First-principles data

C24H38Br2NiO2P2 in P-1, triclinic was studied in r²SCAN with spin–orbit coupling, where its hole-band spin splitting equals 0.00 meV, its spin-splitting coefficient α_VB equals 0.00 eV Å, its spin splitting of the conduction band equals 0.00 meV and its spin-splitting parameter α of the conduction band equals 0.00 eV Å.